Formula & Case & Theory & Remark & Result \\
\hline
vacant Hf site on the Hf/Si-terminated (101) facet of Hf$_{2}$Si (structure type CuAl$_{2}$) & most stable bulk-truncated termination & DFT (r2SCAN) & not checked against measurements; may include the magnetism of the slab's underside; uses lower magnetic states in which it wasn't relaxed; this ideal face wouldn't be stable in equilibrium; the path runs obliquely to this direction & Vineyard frequency prefactor, hop along [$\bar{1}$$\bar{1}$1] 35 THz; size of the imaginary frequency along the reaction coordinate at the transition state, migration along [$\bar{1}$$\bar{1}$1] 1.4 THz \\
Al-site vacancy at the Al-terminated surface of the CsCl-type ScAl(100) slab & most stable bulk-truncated termination & DFT (r2SCAN) & not checked against measurements; uses lower magnetic states in which it wasn't relaxed & Vineyard prefactor 7.6 THz; TS imaginary frequency (magnitude) 1.8 THz \\
Cu vacancy in the (110) surface of fcc Cu & ideal bulk termination & DFT (r2SCAN) & not checked against measurements & Vineyard frequency prefactor, hop along [$\bar{1}$10] 6.4 THz; size of the imaginary frequency along the reaction coordinate at the transition state, migration along [$\bar{1}$10] 2.4 THz \\
single Cu adatom on C2/m CuAl(001) with mixed Al/Cu termination & lowest-energy termination of the ideal cut, indices refer to the β = 125° cell & DFT (r2SCAN) & not checked against measurements & Vineyard frequency prefactor, hop along [0$\bar{1}$0] 2.5 THz; size of the imaginary frequency along the reaction coordinate at the transition state, migration along [0$\bar{1}$0] 2.1 THz \\
vacant Pt site on the Pt-terminated (101) facet of Pt$_{2}$Si in the I4/mmm structure & most stable bulk-truncated termination & DFT (r2SCAN) & not checked against measurements; this ideal face wouldn't be stable in equilibrium & Vineyard frequency prefactor, hop along [010] 130 THz; size of the imaginary frequency along the reaction coordinate at the transition state, migration along [010] 0.8 THz \\
Al vacancy on Al/Cu-terminated D513 Cu2Al3(11-20) & ideal bulk termination & DFT (r2SCAN) & not checked against measurements; this ideal face wouldn't be stable in equilibrium & Vineyard frequency prefactor, hop along [001] 7.9 THz; size of the imaginary frequency along the reaction coordinate at the transition state, migration along [001] 2.3 THz \\
the Si adatom on Si/Zr-terminated CrB-type ZrSi(001) & ideal cut & DFT (r2SCAN) & not checked against measurements; this ideal face wouldn't be stable in equilibrium & Vineyard frequency prefactor, hop along [100] 73 THz; size of the imaginary frequency along the reaction coordinate at the transition state, migration along [100] 2.4 THz \\
the Si vacancy on Y-terminated CrB-type YSi(010) & ideal cut, lowest-energy termination & DFT (r2SCAN) & not checked against measurements; uses lower magnetic states in which it wasn't relaxed; this ideal face wouldn't be stable in equilibrium & Vineyard frequency prefactor, hop along [001] 48 THz; size of the imaginary frequency along the reaction coordinate at the transition state, migration along [001] 2.3 THz \\